Computed values

PBEsol on HSE06 geometries predicts that a fluorine dopant on an oxygen site adjacent to a niobium dopant on a hafnium site in monoclinic hafnium oxide (charge +1, spin 1/2, on the O site with 3 Hf at a mean 2.08 Å, about C1 symmetry, nucleus: Nb with 6 O at 1.99 to 2.21 Å and 1 F at 2.22 Å, part of the defect and with the most spin) has a Voronoi spin population of the atom of 0.722 electrons.